Simulation summary

1. clean (110) surface of GaAs, neutral Se atom on As's site, 1.35 nm² cell: r2SCAN+rVV10 q(Se) from Bader partitioning, first atomic layer -0.77 e, Bader partial charge on selenium in the 2nd atomic layer -0.81 e, Bader charge of the Se atom in the third atomic layer -0.82 e, Bader charge of Se in layer 4 -0.81 e, sixth-layer Se Bader charge -0.81 e
2. Al4Sb3As (P-43m), Se on Sb's site, an ordered alloy: r2SCAN+rVV10 Bader charge of the Se atom in charge state +1 -1.57 e